Simulation summary

The (001) surface of In2BiTe (Cmcm) (12.4 Å film) was studied in HSE06, where its calculated band gap equals 0.27 eV.

Within r2SCAN, trigonal Pd$_{2}$SnSe$_{3}$ (palladium tin selenide) (P$\bar{3}$m1, No. 164) is found to have a calculated band gap of 0.00 eV.

Within LDA, tetragonal Sc-Cu-Sn compound ScCu$_{5}$Sn$_{2}$ (P4/mmm, No. 123) is found to have an electronic density of states near the Fermi level (within about 0.4 eV) of 0.325 states/eV per atom.

Within r2SCAN, the (010) surface of orthorhombic HfZr$_{2}$TiN$_{2}$ (hafnium zirconium titanium nitride) (Amm2, No. 38) (thickness t = 3.8 Å) is found to have an electronic density of states near the Fermi level (within about 0.2 eV) of 0.880 states/eV per atom.

the tetragonal Cd$_{3}$Hg$_{2}$S$_{4}$Se(100) surface (I$\bar{4}$m2, No. 119) (thickness t = 4.2 Å) was studied in HSE06, where its ⟨d$_{NN}$⟩ equals 2.474 Å, its slab thickness between the outermost nuclei equals 3.055 Å and its shortest interatomic distance d$_{min}$ equals 2.454 Å.

Within PET-OMAD-S (machine-learned potential), orthorhombic BGa$_{3}$P$_{4}$ (Pmm2, No. 25) is found to have a bulk modulus B$_{0}$ of 93 GPa.

Within r²SCAN+rVV10, the monoclinic Pd-Ni-Sn compound PdNiSn$_{4}$(010) surface (P2$_{1}$/c, No. 14) (thickness t = 7.0 Å) (remark: doubtful: the cells may differ in a second way, such as a distortion that only some of them made, so their differences needn't come from the stated change) is found to have a work function φ of 4.33 eV.

A neutral I vacancy defect (site 2 of 2) in monoclinic GeI$_{2}$SeSr$_{4}$ (P2/m, No. 10) (supercell of 32 atoms) was studied in HSE06 (remark: doubtful: a hybrid seldom loses a moment, so this one has probably kept a false state from its start), where its net spin magnetisation per cell equals 0.000 μ_B and its maximum local spin moment equals 0.000 μ_B.